Calculated properties

We ran DFT (r2SCAN) on orthorhombic BaCa₂IrO₅ (Immm, #71) (remark: metallic, and in good metals electrons carry most of the heat) and found that its compressional wave velocity is 6.01 km/s, its shear sound velocity is 3.35 km/s, its average acoustic velocity is 3.73 km/s, its Debye temperature θ_D is 462 K and its κ_ph,min is 1.2 W m⁻¹ K⁻¹. We ran DFT (r2SCAN) on tetragonal CrMnCo₂ (P4/mmm, #123) (remark: metallic, and in good metals electrons carry most of the heat) and found that its compressional wave velocity is 5.40 km/s, its shear sound velocity is 2.88 km/s, its average acoustic velocity is 3.22 km/s, its Debye temperature θ_D is 419 K and its κ_ph,min is 1.2 W m⁻¹ K⁻¹.